Computed values

Br/Si(100), coverage 3.4 Br nm⁻², adsorbed on the clean p(2×2) buckled-dimer reconstruction, reaction Br(g) → Br(surface), 1.18 nm² cell by RPBE//r²SCAN+rVV10 (remark: r2SCAN+rVV10 missed its lab check on metals) -> mean reaction energy between zero coverage and this coverage -3.10 eV